When Re on Mo's site beside a vacancy of Te in free-standing monolayer 2H-MoTe2 is calculated with hybrid DFT (HSE06) (remark: such sites, shapes and spins missed their lab check), the net Bader charge of Re in the -1 charge state is 0.07 e. When Re on Si's site in zinc-blende GeSi (F-43m) is calculated with DFT (r2SCAN), the rhenium Bader net charge at a total defect charge of +1 is 0.09 e, the rhenium Bader net charge at a total defect charge of 0 is 0.00 e and the rhenium Bader net charge at a total defect charge of -1 is -0.09 e.